Simulation summary

| Compound | Symmetry | Case | Method | Remark | Result |
|---|---|---|---|---|---|
| Ba9SrCa2 | P4/mmm | neutral barium on the calcium site (Ba_{Ca}), 24-atom supercell, referenced to the pure elements | WC | doubtful: it includes the strain energy of another functional's geometry | formation energy -0.25 eV |
| Mg4Cd3Hg3S2Se8 | Pm | - | M06-SX | - | median energy of the optical transitions 6.200 eV |
| BaGdAuSe3 | Cmcm | neutral selenium-site vacancy (V_{Se}) (next to 2 Au, 2 Ba and 2 Gd), 36-atom supercell, referenced to the pure elements | optPBE-vdW | doubtful: it includes the strain energy of another functional's geometry | formation energy 1.21 eV |
| full-Heusler HfPd2Sn | - | (110) surface, 4.6 Å thick film | GGA-PBEsol | doubtful: this method may have relaxed the cell to another structure than the given one | density of states within about 0.2 eV of the Fermi level 0.917 states/eV per atom |
| Rb2InBiBr6 | R3 | - | HSE06 hybrid DFT | - | density 3.909 g/cm³; mean distance to the nearest neighbour 3.030 Å; lattice constant a 8.273 Å; lattice constant c 20.95 Å; mean distance from Br to its nearest neighbour 2.875 Å |
| La2Ga2Sn | P4/mbm | zinc incorporated on the gallium sublattice (Zn_{Ga}), 1/12 substitution | HSE06 hybrid DFT | - | density of states within about 0.4 eV of the Fermi level 0.455 states/eV per atom |
| TaNbP2 | Pc | (010) surface, 9.4 Å film | HSE06 hybrid DFT | - | calculated band gap 0.22 eV |
| L21 ScAg2In | - | gold incorporated on the silver sublattice (Au_{Ag}), 1/16 substitution | r2SCAN+SOC | - | density of states within about 0.4 eV of the Fermi level 0.370 states/eV per atom |
| VPd3Cu2 | - | (101) film, about 13 Å thick ({301} on the underlying tetragonal axes), with Au for the outermost Cu | HISS | - | density of states within about 0.2 eV of the Fermi level 0.370 states/eV per atom |
| Hf4S7Se | - | neutral hafnium-site vacancy (V_{Hf}) (site 2 of 4) in a sheet, 36-atom supercell, referenced to the pure elements | r2SCAN meta-GGA | doubtful: it includes the strain energy of another functional's geometry | formation energy 8.74 eV |
| Sn5Ge5Si6 | P3m1 | neutral tin self-interstitial (Sn_{i}), 48-atom supercell, referenced to the pure elements | SG4 | doubtful: it includes the strain energy of another functional's geometry | formation energy 0.71 eV |
| ScHfGa6 | P4/mmm | neutral Ga vacancy (next to 8 Ga and 4 Sc), 32-atom cell, from the pure elements | MACE-MPA-0 (machine-learned potential) | - | formation energy 0.81 eV |
| WO3 | Pbcn | - | HSE06 hybrid DFT | - | lattice constant a 7.636 Å; lattice constant b 7.688 Å; lattice constant c 7.513 Å |
| TiAu4 | I4/m | - | r2SCAN meta-GGA | - | volume 17.0 Å³/atom |
| In4ClI3 | Cmmm | Pd substituting for In (next to 1 Cl and 5 I), 1 in 16 | vdW-DF2 | - | net spin moment of the cell 1.004 μB; largest spin moment on one atom 0.526 μB |
| In2GaAl2As5 | Imm2 | neutral Al-on-As antisite (site 1 of 5), 30-atom cell, from the pure elements | HSE06 hybrid DFT | doubtful: it includes the strain energy of another functional's geometry | formation energy 3.48 eV |
| BaLaZn2Si2 | P-3m1 | (11-20) surface, 8.5 Å thick film | r2SCAN+SOC | - | density of states within about 0.2 eV of the Fermi level 0.459 states/eV per atom |
| Hf3ZrBi2As2 | P3m1 | lead incorporated on the arsenic sublattice (Pb_{As}) (next to 6 Hf), 1/8 substitution | GGA-PBEsol | - | density of states within about 0.4 eV of the Fermi level 0.363 states/eV per atom |
| Cd2ZnS2Se | R3 | neutral S vacancy (next to 2 Cd and 2 Zn), 48-atom cell | GGA-PBEsol | - | calculated widest gap near the Fermi level 1.219 eV; calculated gap between filled and empty levels 1.219 eV |
| Y5Pd4In | P4/mmm | (110) surface, 9.9 Å thick film | N12 | doubtful: it includes the strain energy of another functional's geometry | surface energy 1.16 J/m2 |
| Mo2Ga2C | P63/mmc | vanadium incorporated on the molybdenum sublattice, dopant: V, 25% | WC | - | density of states within about 0.4 eV of the Fermi level 0.476 states/eV per atom |
| Co6NiPd | Pmm2 | - | r2SCAN meta-GGA | doubtful: it includes the strain energy of another functional's geometry | energy of mixing from Co3Ni and Co3Pd in the P-6m2 structure 3.029 meV/atom |
| GaGe2Sb | I-42d | (110) surface, 4.2 Å thick film | HSE06 hybrid DFT | - | calculated band gap 0.24 eV |
| ScFeCo2Sb2 | Pmn21 | (010) surface, 8.2 Å thick film | BEEF-vdW | doubtful: it includes the strain energy of another functional's geometry | surface energy 1.37 J/m2 |
| Fe2Rh6B | Fm-3m | (111) surface, 13.4 Å thick film | r2SCAN meta-GGA | - | work function 5.08 eV |
| LaY4P5 | Immm | - | EV93 | - | density of states within about 0.2 eV of the Fermi level 0.071 states/eV per atom |
| NbGa5Se9 | P1 | far configuration | r2SCAN+D3(BJ) | - | net spin moment of the cell 4 μB; largest spin moment on one atom 1.234 μB |
| Ti3Rh | Cmcm | (001) surface, 13.1 Å thick film | rev-vdW-DF2 | - | work function 4.36 eV |
| MnZn12 | Im-3 | - | GGA-PBEsol | - | volume 14.4 Å³/atom |
| ZrNb2N3 | R32 | C substituting for N, 4.17% C | rev-vdW-DF2 | - | density of states within about 0.4 eV of the Fermi level 0.344 states/eV per atom |
| moncheite (PtTe2) | - | iron incorporated on the platinum sublattice (Fe_{Pt}), 1/9 substitution | DFT-LDA | - | density of states within about 0.4 eV of the Fermi level 0.433 states/eV per atom |
| NbW3S3Se5 | Cm | neutral tungsten-site vacancy (V_{W}) (site 2 of 3), 24-atom supercell, referenced to the pure elements | rVV10 | doubtful: the cell, or its vacuum, may be too small for this result | formation energy 3.08 eV |